ScFeGe [P-62m, No. 189] | DFT (r2SCAN) | density: 5.87 g/cm³ | energy above competing phases: 23 meV/atom | cohesive energy: 4.76 eV/atom | states at Fermi level: 0.24 per eV per atom
MoMn3B4 [Pm] | DFT (r2SCAN) | shear modulus: 183 GPa | Young's modulus: 439 GPa
Rb2TeSe4 [C2/m] | r2SCAN+rVV10 | density: 4.57 g/cm³ | energy above competing phases: -26 meV/atom | cohesive energy: 2.89 eV/atom
Rb12Au5Bi [Immm, No. 71] | hybrid DFT (HSE06) | calculated band gap: 0.00 eV